Calculated properties

| Formula | Symmetry | Functional | Shear modulus [GPa] | Young's modulus [GPa] |
|---|---|---|---|---|
| Pm3Si5 | Fdd2 | r²SCAN | 55 | 136 |
| SnAg₂Te₃ | Cc | r²SCAN | 13 | 34 |
| Zr₂ScN₃ | Immm | r²SCAN | 173 | 421 |
| Ag2SiS3 | P21/c | r2SCAN+D4 | 15 | 39 |
| BiRh₂Sb | P6̄m2 | r2SCAN+rVV10 | 53 | 143 |
| GaY₃ | Pm3̄m | r²SCAN | 31 | 76 |
| Mn₃Sr₈N₈ | C2/m | r²SCAN | 35 | 89 |
| CdGe₂O₅ | P1̄ | r2SCAN+rVV10 | 68 | 177 |
| Au₃Ca₂Sb | Pmm2 | r²SCAN | 25 | 67 |
| Cu3As | P63/mmc | r²SCAN | 29 | 81 |
| 1T-ZrS₂ | - | r2SCAN+D4 | 23 | 57 |
| VUCsO₆ | P2₁/c | r²SCAN | 21 | 54 |
| Pt₂La₂O₇ | Fd3̄m | r²SCAN | 78 | 206 |
| Tl₅Cd₂ | I4/mmm | r2SCAN+rVV10 | 7 | 19 |
| L21 Zn₂AuAg | - | r²SCAN | 27 | 75 |
| Sc₂AsS | R3̄m | r2SCAN+rVV10 | 67 | 165 |
| Y4CoCu3 | Pm | r²SCAN | 25 | 66 |
| FeMnB₃ | Cmcm | r²SCAN | 171 | 409 |
| GaCdAgTe₃ | Cc | r2SCAN+rVV10 | 16 | 42 |
| In₂Yb | P6₃/mmc | r2SCAN+rVV10 | 35 | 86 |
| Mg5Pd6Bi | Cmmm | r²SCAN | 23 | 65 |
| AlMgCa₂ | Fm3̄m | r2SCAN+rVV10 | 24 | 58 |
| Mo₁₅VFeMg₇O₅₆ | P1 | r2SCAN+U | 26 | 67 |
| Cu₃WSi₈P₁₂ | P1 | r²SCAN | 54 | 138 |
| RuNb₂Ta₃ | Imma | r²SCAN | 65 | 178 |
| GdWO4Cl | C2/m | r²SCAN | 20 | 55 |
| 2H-TaSe₂ | - | r2SCAN+D4 | 25 | 64 |
| HgNi3O6 | C2/m | r²SCAN | 33 | 88 |
| W₈Sn₇PdO₃₂ | C2 | r²SCAN | 42 | 108 |
| Pt₅Sc₄Sr | P4/mmm | r²SCAN | 44 | 119 |
| VTi₇N₈ | Fm3̄m | GGA-PBEsol | 200 | 493 |
| V₂GaAgO₇ | P1̄ | r2SCAN+U | 40 | 105 |